Within DD-PBE0 on HSE06 geometries, a complex of interstitial fluorine and a substitutional calcium impurity at the gallium site in GaN (charge -1, spin 1/2, about C1 symmetry, nucleus: Ga with 4 N at 1.89 to 1.94 Å, 1.89 Å from the atom with the most spin) is found to have a C_Q(⁶⁹Ga) of 18.6 MHz and a net unpaired spin inside the atomic Voronoi polyhedron of -0.001 electrons.